Simulation summary

O4 Si1 Zr1 in I4_1/amd, #141, F–F defect pair (FO–FO) by r²SCAN (remark: the host may rearrange around F_O–F_O(-1)) → (-/2-) defect level above the top of the valence band 5.28 eV